Formula & System & Theory & Remark & Result \\
\hline
dissociative electron ionisation of an isolated TeO(OH) molecule into Te(OH)⁺, atomic oxygen and 2 outgoing electrons & - & B2GP-PLYP-D3(BJ)//ωB97X-D3(BJ) & not checked against measurements & thermochemical threshold at 0 K 12.33 eV \\
rutile TiO2 with 2 La for Ti and 2 Cl for O in 8 formula units & lowest arrangement found, stress-free, space group P1 & r²SCAN+rVV10 & not checked against measurements; the rutile cell is probably only metastable; the rutile cell is partly reconstructed & mean titanium–ligand distance 1.896 angstrom; shortest nearest-neighbour bond length at Ti sites 1.797 angstrom; effective coordination number (ECN) of titanium 4.6; max. Ti displacement from ideal site 0.71 angstrom; mean lanthanum–ligand distance 2.407 angstrom; shortest nearest-neighbour bond length at La sites 2.361 angstrom \\